compound	case	theory	remark	result
amorphous InGaZnO₄ slab bearing 6.9 OH per square nanometer of surface	band of the rock of SiH2 bonded to N and O (one mode per cell) at the reacting site before the step O-H* + O-SiH2(NEt2)* → (O)2SiH2* + HNEt2 (earlier: SiH2(NEt2)2 binds at O-H and loses NEt2 as HNEt2), 1.2 nm² cell	r2SCAN+rVV10	not checked against measurements; one small patch, and a learned potential made the glass	infrared intensity (per cell, field normal to the surface) 8.2 km/mol
amorphous SiO2 with 4.1 OH per nm²	band of the bend of OH bonded to Si (the highest in wavenumber of 3 such; one mode per cell) at the reacting site before the step O-H* + Si(nPr)(OMe)3 → O-Si(OMe)3* + C3H8, 1.5 nm² cell	r2SCAN+rVV10	not checked against measurements; one small patch, and a learned potential made the glass	infrared intensity (per cell, field normal to the surface) 29 km/mol
β-Si3N4(0001) with 6.0 NH2 and 6.0 NH per nm²	band of the N-H stretch of hydrogen-bonded NH bonded to two Si (the lower in wavenumber of 2 such; one mode per cell) at the reacting site after the step N-H* + SiCl4 → N-SiCl3* + HCl, 1.5 nm² cell	DFT-PBEsol	not checked against measurements; the product may have lower forms; rough, from few k-points	infrared intensity (per cell, summed over both in-plane directions) 2400 km/mol
otherwise H-covered Si(001)-2×1	band of the Si-H stretch of SiH bonded to three Si (one mode per cell) at the reacting site after the step BH3(g) → BH2* + H* (at neighbouring atoms of two dimers in one row (bare Si and bare Si)), 2.4 nm² cell	rev-vdW-DF2	not checked against measurements; the product may have lower forms	infrared intensity (per cell, field normal to the surface) 10 km/mol
hydroxylated α-Al₂O₃(0001) (15.3 bridging OH/nm²)	band of the antisymmetric C-H stretch of CH3 bonded to C (mixed with the antisymmetric C-H stretch of CH2 bonded to C and Zn; 2 modes per cell) at the reacting site after the step O-SiMe3* + ZnEt2 → O-ZnEt* + SiMe3Et (earlier: SiMe3(NMe2) binds at O-H and loses NMe2 as HNMe2), 1.4 nm² cell	r2SCAN+rVV10	not checked against measurements; the product may have lower forms	infrared intensity (per cell, field normal to the surface) 66 km/mol
uncovered (110) face of molybdenum	band of the antisymmetric deformation of CH3 bonded to three Mo (the higher in wavenumber of 2 such; one mode per cell) at the reacting site after the step OMe* → O* + CH3* (earlier: OMe is adsorbed alone), 1.1 nm² cell	DFT-PBEsol	not checked against measurements; the product may have lower forms	infrared intensity (per cell, field normal to the surface) 0.0 km/mol
amorphous HfO2 with 6.7 OH per nm²	band of the bend of OH bonded to two Hf (the 2nd highest in wavenumber of 5 such; one mode per cell) at the reacting site after the step O-H* + O-HfCl3* → (O)2HfCl2* + HCl (earlier: HfCl4 binds at O-H and loses Cl as HCl), 1.2 nm² cell	rev-vdW-DF2	not checked against measurements; one small patch, and a learned potential made the glass; the product may have lower forms	infrared intensity (per cell, field normal to the surface) 1.7 km/mol